Simulation summary

With r2SCAN+rVV10//rev-vdW-DF2, we obtain for the reaction Ti(C6H6)(NH3)* → Ti(C6H6)(NH2)* + H* on N/Ti-terminated TiN(100) (remark: the same calculation in rev-vdW-DF2 missed its lab check) a barrier height from the adsorbed reactant to the transition state of 0.38 eV.
Calculations on W–Br bond scission of WBr* to W* + Br* over W(110) with rev-vdW-DF2 (remark: this method missed its lab check) yield a barrier height from the adsorbed reactant to the transition state of 0.23 eV.
With optB88-vdW//rev-vdW-DF2, we obtain for the surface reaction CH2NH2_ads → CH2NH_ads + H_ads on C54-type TiSi2(131) terminated by both Si and Ti atoms (axis convention a < b < c) (remark: the same calculation in rev-vdW-DF2 missed its lab check) a barrier height from the adsorbed reactant to the transition state of 0.96 eV.
With optB88-vdW//rev-vdW-DF2, we obtain for the splitting of adsorbed CH2C into adsorbed CHC and one hydrogen adatom on the nitrogen-terminated (10-11) plane of epsilon-phase TaN (remark: the same calculation in rev-vdW-DF2 missed its lab check) a barrier height from the adsorbed reactant to the transition state of 0.67 eV.
With rev-vdW-DF2, we obtain for the reaction Ru(EtCp)(dmpd)* → Ru(cyclo[C(CHCH3)CHCHCHCH])(dmpd)* + H* on Ru(0001) precovered with 5.0 H per nm² (1.59 nm² cell, dmpd: 2,4-dimethylpentadienyl) (remark: this method missed its lab check on clean surfaces' barriers; the search may have missed a lower arrangement of the layer) a barrier height from the adsorbed reactant to the transition state of 0.31 eV and a ΔETS relative to the clean surface (gas-phase reference for both) of 0.06 eV.
With optB88-vdW//rev-vdW-DF2, we obtain for *CH3NC → *CH2NC + *H over Rh(111) (remark: the same calculation in rev-vdW-DF2 missed its lab check) a barrier height from the adsorbed reactant to the transition state of 1.01 eV.
With RPBE//rev-vdW-DF2, we obtain for CH3C(O)2CHC(CH3)O* dissociation into CH3C(CH)O* and CH3C(O)O* on Mo(321) a barrier height from the adsorbed reactant to the transition state of 0.70 eV.
With optB88-vdW//rev-vdW-DF2, we obtain for CHCHO* dissociation into HCO* and CH* on Ir(111) (remark: the same calculation in rev-vdW-DF2 missed its lab check) a barrier height from the adsorbed reactant to the transition state of 0.69 eV.
With rev-vdW-DF2, we obtain for the reaction Mo(C6H6)(NH2)* → Mo(NH2)* + C6H6* on Mo/N-terminated β-Mo2N(001) (remark: this method missed its lab check; DFT didn't follow the whole path) a barrier height from the adsorbed reactant to the transition state of 0.93 eV.
Calculations on the reaction AlH(acac)* → AlH* + acac* on Al-terminated θ-CuAl2(001) (acac: acetylacetonate) with r2SCAN+rVV10//rev-vdW-DF2 (remark: the same calculation in rev-vdW-DF2 missed its lab check; the surface itself rearranges) yield a barrier height from the adsorbed reactant to the transition state of 0.85 eV.
With RPBE//rev-vdW-DF2, we obtain for scission of SiI4* into SiI3* and I* on the (100) face of the δ phase of Ni2Si terminated by Ni (axes b < a < c) (remark: the saddle has no imaginary mode on a rigid slab; the barrier may be too low, as DFT didn't follow the whole path; it probably has a faster way to split; the saddle is mainly another motion than the bond's breaking) a barrier height from the adsorbed reactant to the transition state of 0.02 eV and a transition-state energy referenced to the vapor-phase reactant of -0.61 eV.
With optB88-vdW//rev-vdW-DF2, we obtain for CH2CHCCH(ads) → CHCHCCH(ads) + H(ads) on Si-terminated IrSi(011) (axes b < a < c) (remark: the same calculation in rev-vdW-DF2 missed its lab check) a barrier height from the adsorbed reactant to the transition state of 0.73 eV and a transition-state energy referenced to the vapor-phase reactant of -1.81 eV.
Calculations on the reaction Co(iPr-amd)2* → Co(CH3CH(CH3)NC(CH2)NCH(CH3)CH3)(iPr-amd)* + H* on Si-terminated CoSi2(111) precovered with 5.4 Cl per nm² (1.49 nm² cell, iPr-amd: N,N'-diisopropylacetamidinate) with RPBE//rev-vdW-DF2 (remark: includes a transfer of charge that depends on the cell, and is probably overstated; may be bound too weakly, as this method favours another spin) yield a barrier height from the adsorbed reactant to the transition state of 2.06 eV.